HSE06 hybrid DFT run on Y2Au3Zn [R-3m] finished: calculated band gap = 0.0 eV
MGGAC run on BaGa2Te4 (barium gallium telluride) [P4/nbm, no. 125], cell parameters taken from BaIn2Te4 finished: calculated band gap = 1.5 eV
HSE06 hybrid DFT run on VIr2Zn [P4/mmm], -2% biaxial strain in the (001) plane finished: calculated band gap = 0.0 eV
r2SCAN meta-GGA run on SrGa2Se2Te2 [Cccm, no. 66] finished: calculated band gap = 1.4 eV
HSE06 hybrid DFT run on AlBP2 [R3m, no. 160], [1-100]–[0001] shear strain: +1.2% finished: calculated band gap = 1.3 eV
HSE06 hybrid DFT run on Ru-Ir-Cu compound RuIrCu [P4/nmm, no. 129] finished: calculated band gap = 0.0 eV
HSE06 hybrid DFT run on Mo-Cu-Al compound Mo2CuAl [P4/mmm, no. 123] finished: calculated band gap = 0.0 eV
r2SCAN meta-GGA run on A15 V3Sb finished: calculated band gap = 0.0 eV; vs experimental value: band gap 0 eV (A15, a metal, no gap)
RS-DDH run on SnO2 [C2/m] finished: calculated band gap = 3.7 eV; vs experimental value: SnO2 (rutile, P42/mnm): band gap 3.5 eV
HSE06 hybrid DFT run on hcp Ni [P6_3/mmc, no. 194], [1-100]–[11-20] shear strain: +3% (remark: doubtful: the cell isn't fully relaxed) finished: calculated band gap = 0.0 eV; vs experimental value: unstrained Ni (phase not stated): band gap 0 eV (a metal, no gap)
GGA-PBEsol run on Ti2TaRh [P4/mmm] finished: calculated band gap = 0.0 eV
GGA-PBEsol run on MgSb4O8 [P-1, no. 2] finished: calculated band gap = 1.7 eV
GGA-PBEsol run on Sr2RuGa [R3m], at 1.5 GPa finished: calculated band gap = 0.0 eV
HISS run on Cu3AlGa2O6 [C2/m] finished: calculated band gap = 3.8 eV
HSE06 hybrid DFT run on Hg3CdSe2Te2 [Pmm2, no. 25], cell parameters taken from Hg3ZnSe2Te2 finished: calculated band gap = 0.3 eV
r2SCAN meta-GGA run on BeZn4SSe4 [R3m], on the lattice of BeCd4SSe4 finished: calculated band gap = 1.4 eV
DD-RSH-CAM run on SrCdO2 (strontium cadmium oxide) [Pnma, no. 62] finished: calculated band gap = 3.0 eV
LAK run on Pb2Zn2S3Te [R3m, no. 160] finished: calculated band gap = 0.2 eV
GW (G0W0@PBEsol) run on CsInO2 (cesium indium oxide) [R-3m, no. 166], cell parameters taken from RbInO2 finished: calculated band gap = 3.8 eV
GGA-PBEsol run on MgCdZn2S4 (magnesium cadmium zinc sulfide) [I-42m, no. 121], cell parameters taken from MgCdZn2Se4 finished: calculated band gap = 1.5 eV
GW (G0W0@r²SCAN) run on BeCd2Zn3Te6 (beryllium cadmium zinc telluride) [P3m1, no. 156] finished: calculated band gap = 2.0 eV
r2SCAN meta-GGA run on Co-Ag-Sn compound CoAg4Sn [C2/m, no. 12] finished: calculated band gap = 0.0 eV
PBE0 run on Na2LaScSeS3 [Pm, no. 6] finished: calculated band gap = 3.5 eV
HSE06 hybrid DFT run on ordered AlAs0.6Sb0.4 [Imm2, no. 44] finished: calculated band gap = 1.4 eV
OFR2 run on Ti2CrH2 [I4/mmm] finished: calculated band gap = 0.0 eV
HSE06 hybrid DFT run on Ti-Rh-Zn compound TiRh2Zn [Pmmm, no. 47] finished: calculated band gap = 0.0 eV
HSE06 hybrid DFT run on Ca3PCl3 [Pm, no. 6], cell parameters taken from Cd3PCl3 finished: calculated band gap = 2.7 eV
GW (G0W0@HSE06) run on MgPbF6 (magnesium lead fluoride) [R-3, no. 148] finished: calculated band gap = 5.4 eV
HSE06 hybrid DFT run on ordered Sn0.25Ge0.375Si0.375 [Amm2, no. 38] finished: calculated band gap = 0.4 eV
mBEEF run on MgAgAs-type TiPtGe, (001)-plane biaxial strain: +1.6%, cell clamped out of plane finished: calculated band gap = 1.0 eV
HSE06 hybrid DFT run on InBiSe4 (indium bismuth selenide) [P2/c, no. 13] (remark: doubtful) finished: calculated band gap = 0.5 eV
DFT-LDA run on LaPtSi (lanthanum platinum silicide) [I4_1md, no. 109], (001)-plane biaxial strain: -1.5%, cell clamped out of plane finished: calculated band gap = 0.0 eV; vs experimental value: unstrained LaPtSi (tI12, I41md): band gap 0 eV (a metal, no gap)